Simulation summary

CaReN3 [C2/c] by DFT (r2SCAN) => formation enthalpy -0.7 eV/atom